Simulation summary

When the reaction HCl(g) → Cl(surface) + 1/2 H2(g) on β-Si3N4(10-10) after adsorption of 6.0 chlorine atoms per nm² on the clean surface (surface area of 1.32 nm² per cell) is calculated with HSE06//r²SCAN+rVV10 (remark: not checked against measurements; a rebuilt layer, which a real surface needn't reach), the ΔE_r averaged over coverage from 0 to this value is -1.12 eV.
We ran rev-vdW-DF2//r²SCAN+rVV10 on the reaction Cl(g) → Cl(surface) on Cu(110) + 8.4 Cl/nm² (adsorbed on the bare surface) (surface area of 0.72 nm² per cell) (remark: r2SCAN+rVV10 missed its lab check) and found that its ΔE_r averaged over coverage from 0 to this value is -3.39 eV.
We ran RPBE//r²SCAN+rVV10 on the reaction Cl(g) → Cl(surface) on initially clean AlN(10-10) after adsorption of 8.6 Cl atoms per nm² (surface area of 0.93 nm² per cell) (remark: not checked against measurements; a rebuilt layer, which a real surface needn't reach) and found that its ΔE_r averaged over coverage from 0 to this value is -2.45 eV.
When the reaction NH3(g) → N(surface) + 3/2 H2(g) on initially bare Ge(100), with buckled dimers (p(2×2)), after adsorbing 9.4 N per nm² (1.28 nm² cell) is calculated with RPBE//r²SCAN+rVV10 (remark: r2SCAN+rVV10 missed its lab check on metals; a rebuilt layer, which a real surface needn't reach), the ΔE_r averaged over coverage from 0 to this value is 1.34 eV.